DFT results

| crystal | case | theory | remark | result |
|---|---|---|---|---|
| amorphous InGaZnO_x (In/Ga/Zn molar ratio 2/1/3) | O atom (bonded to 1 In and 2 Zn; to 1 In and 3 Zn without the defect; 3.09 Å from the defect) at an O vacancy (charge +2; the missing O was bonded to 2 In and 2 Zn; nearest metals In at 2.3 Å, In at 2.6 Å, Zn at 2.7 Å, Zn at 3.0 Å and Zn at 3.1 Å) | LAK on r2SCAN geometries | such values missed their lab check; a learned potential made the glass | ¹⁷O quadrupole coupling constant (C_Q) 4.84 MHz |
| amorphous InGaO_x (In/Ga = 1/5) | O atom (bonded to 3 Ga; 2.98 Å from the defect) at an O vacancy holding one H (charge +1; as H on metal; the missing O was bonded to 3 Ga; nearest metals Ga at 1.8 Å, Ga at 2.0 Å, Ga at 2.1 Å, Ga at 3.1 Å and Ga at 3.6 Å) | HSE06 on r2SCAN geometries | such values missed their lab check; a learned potential made the glass | ¹⁷O quadrupole coupling constant (C_Q) 5.59 MHz |
| amorphous Ga-Zn oxide (Ga:Zn = 1:1) | O atom (bonded to 3 Ga at 1.85 to 1.95 Å), defect-free, quenched sample 7 | r²SCAN | such values missed their lab check; a learned potential made the glass | ¹⁷O quadrupole coupling constant (C_Q) 4.34 MHz; EFG asymmetry parameter η 0.72 |
| amorphous InZnO_x (In/Zn = 1/5) | O atom (bonded to 2 In and 2 Zn; 3.25 Å from the defect) at an O vacancy with one H 2.2 Å away (charge -1; as H on metal; the missing O was bonded to 4 Zn; the metals nearest to the vacant site are Zn at 1.6 Å, Zn at 1.6 Å, Zn at 1.9 Å, Zn at 2.3 Å and Zn at 3.4 Å) | LAK on r2SCAN geometries | such values missed their lab check; a learned potential made the glass; it may ionize in a larger cell; metals trap two of the electrons, and in HSE06 such forms are almost never as stable as charge +1 | ¹⁷O quadrupole coupling constant (C_Q) 2.65 MHz |
| amorphous InZnO_x (In/Zn = 5/1) | O atom (bonded to 3 In at 2.02 to 2.10 Å), pristine structure from quench run 4 | r²SCAN | such values missed their lab check; a learned potential made the glass | ¹⁷O quadrupole coupling constant (C_Q) 4.95 MHz; EFG asymmetry parameter η 0.43 |
| amorphous InGaO_x (In/Ga = 2/1) | O atom (bonded to 3 In; to 3 In and 1 Ga without the defect; 1.57 Å from the defect) at interstitial H (charge +1; as a hydroxyl; nearest metals In at 2.3 Å, In at 2.5 Å, In at 2.8 Å, In at 2.8 Å and In at 2.8 Å) | HSE06 on r2SCAN geometries | such values missed their lab check; a learned potential made the glass | ¹⁷O quadrupole coupling constant (C_Q) 3.83 MHz |
| amorphous In-Ga-Zn oxide (In:Ga:Zn = 3:2:1) | O atom (bonded to 1 In and 2 Ga at 1.84 to 2.12 Å), defect-free, quenched sample 7 | HSE06 on r2SCAN geometries | such values missed their lab check; a learned potential made the glass | ¹⁷O quadrupole coupling constant (C_Q) 4.71 MHz |
| amorphous InGaO_x (In/Ga = 1/2) | O atom (bonded to 1 In and 2 Ga; 3.01 Å from the defect) at an O vacancy (charge 0; the missing O was bonded to 1 In and 2 Ga; nearest metals In at 1.7 Å, Ga at 1.8 Å, Ga at 2.8 Å, Ga at 3.1 Å and In at 3.3 Å) | r²SCAN | such values missed their lab check; a learned potential made the glass; includes a lasting rearrangement of the glass | ¹⁷O quadrupole coupling constant (C_Q) 5.74 MHz; EFG asymmetry parameter η 0.68 |